| crystal | symmetry | system | functional | remark | result |
|---|---|---|---|---|---|
| Li4LuSc3Te8 | C2/m | - | HISS+SOC | - | theoretical band gap 1.24 eV |
| CsRbPdC$_2$ | P3m1, no. 156 | - | MACE-MPA-0 (machine-learned potential) | without LO-TO splitting | highest optical phonon frequency at Γ 1846 1/cm |
| PbSnSTe | R3m, no. 160 | - | HSE06 | - | theoretical band gap 0.47 eV |
| Cd5Hg3S8 | P3m1 | -0.8% biaxial strain in the (11-20) plane | PBEsol | doubtful: the gap is so narrow that the bands may be inverted | hole conductivity effective mass (directional harmonic mean) 0.161 m₀ |
| VNiBi | P63/mmc | - | SevenNet-0 (machine-learned potential) | not the ground state | atomic volume 16.5 Å³/atom |
| C$_6$H$_4$BrNO | P2$_1$, no. 4 | - | GW (G0W0@r2SCAN) | - | theoretical band gap 2.20 eV |
| ZrCrP | Pnma, no. 62 | - | LDA | - | theoretical band gap 0.00 eV |
| C6H9FO4 | P212121 | at 4 GPa | HSE06+D3(BJ) | doubtful: the cell isn't fully relaxed | theoretical min. direct gap 5.950 eV |